| Crystal | Symmetry | Case | Theory | Net spin on all the Hf atoms [electrons] | Net spin on all the Nb atoms [electrons] | Net spin on all the O atoms [electrons] | Net spin on all the Sc atoms [electrons] |
|---|---|---|---|---|---|---|---|
| monoclinic HfO2 | P21/c | Nb on Hf's site next to Sc on Hf's site, charge -1, spin 1/2, about C1 symmetry | PBEsol on HSE06 geometries | 0.07 | 0.69 | 0.23 | 0.01 |